First-principles data

cubic CN3Ti4 (Pm-3m, No. 221), P = 2.5 GPa
functional: DFT (r2SCAN)
remark: without LO-TO splitting
maximum zone-center phonon frequency (no LO-TO splitting): 626 cm-1

rhombohedral C2NbSi (R3m, No. 160)
functional: PET-OMAD-S (machine-learned potential)
remark: without LO-TO splitting
maximum zone-center phonon frequency (no LO-TO splitting): 719 cm-1